With DFT-PBEsol, we obtain for monoclinic Mn7TiGe4 (#12) an average distance from Mn to its 9 nearest neighbors of 2.553 Å and an average distance from Ti to its 9 nearest neighbors of 2.559 Å.